{"formula": "Mg–P pair (neutral atoms, isolated)", "case": "lowest electronic state found, classical scattering, repulsive part of the potential, vs. center-of-mass energy", "xc": "scalar-relativistic MP2", "remark": "not checked against measurements; less sure, as one determinant describes the pair poorly", "momentum-transfer cross section at 100 eV [Å²]": 2.61, "momentum-transfer cross section at 300 eV [Å²]": 1.40, "momentum-transfer cross section at 1000 eV [Å²]": 0.637, "momentum-transfer cross section at 3000 eV [Å²]": 0.250}
{"formula": "gaseous InH(OiPr)", "case": "name: hydrido(isopropoxo)indium", "xc": "ωB97M-V//ωB97X-D3(BJ)", "remark": "not checked against measurements", "IP_vert [eV]": 7.70, "AIE [eV]": 6.69, "vertical EA [eV]": 1.32, "adiabatic electron affinity EA_ad [eV]": 1.88, "E(neutral) − E(anion) at the anion's equilibrium geometry [eV]": 2.26}
{"formula": "dimerized Si(100) (2×1) fully covered by OH/H pairs, one per dimer, with the OH groups in line along one side of the row", "case": "surface Si atom (bonded to O and 2 Si, and to O of the adsorbate; 1.5 Å below the adsorbate-free surface's top heavy atom) beside reacted N2O (split into N2 (with no bond to the surface) and O (on Si)), surface concentration Γ = 0.85 nm⁻²", "xc": "r2SCAN+rVV10", "remark": "other products may be lower", "d(Si–O) [Å]": 1.65, "Si–Si bond length [Å]": 2.35, "Si–O bond length to the adsorbate [Å]": 1.65}
{"formula": "InAs (F-43m) with Sn on 6.25% of the In sites (1.1×10²¹ cm⁻³)", "case": "periodic array of neutral dopants, at the undoped r2SCAN+rVV10 lattice, no spin-orbit coupling", "xc": "TASK on r2SCAN geometries", "remark": "not checked against measurements", "εF − εc for rigid undoped-host bands at matched electron concentration [eV]": 1.391, "N(EF) of the undoped host with rigid bands filled to the same electron concentration [per eV per cm³]": 5.5e+21}